First-principles data

Calculations on Hg3Ga2I2 (P2/m, No. 10) with r2SCAN+rVV10 yield a calculated band gap with SOC of 0.00 eV.
Calculations on In5SnBi (P4/mmm, No. 123) with r2SCAN yield a calculated band gap with SOC of 0.00 eV.
With r2SCAN, we obtain for Ba2Au4In3Ga (P-4m2) a calculated band gap with SOC of 0.00 eV.
Calculations on TaNi3Se4 (P-43m) with r2SCAN yield a calculated band gap with SOC of 0.00 eV.
With r2SCAN, we obtain for IrPdZnGa (F-43m, No. 216) a calculated band gap with SOC of 0.00 eV.
Calculations on Sc2Mg2Pt3 (R-3m) with r2SCAN yield a calculated band gap with SOC of 0.00 eV.
Calculations on SrPa2Cl11 (I4/mcm, No. 140) with r2SCAN+rVV10 yield a calculated band gap with SOC of 0.00 eV.
Calculations on Ba3HfRu2O9 (P6_3/mmc, No. 194) with r2SCAN yield a calculated band gap with SOC of 0.00 eV.